Calculated properties

When randomly distributed substitutional Ga on Al sites in NiAl (Pm3̄m) (Al-site fraction 12%, overall site fraction 6.1/100) is calculated with PBEsol, the density of states at the Fermi level is 0.39 states/(eV atom).
When randomly placed F atoms on Ru sites in RuAl (Pm-3m) (11.8 per 100 lattice sites, or 24% of the Ru sites) is calculated with LDA on PBEsol geometries (remark: the lattice partly rebuilt itself on relaxing), the density of states at the Fermi level is 0.63 states/(eV atom).